Calculations on Cr3Si-type Mo3Os with isotropic Eliashberg theory in PBEsol yield a Tc (isotropic Migdal–Eliashberg) of 15.9 K. In experiments on it, the superconducting temperature is 12.7 K (A15, highest reported, composition may deviate from 3:1). Calculations on SrTl2 (P63/mmc) with isotropic Eliashberg theory in r²SCAN yield a Tc (isotropic Migdal–Eliashberg) of 0.0 K.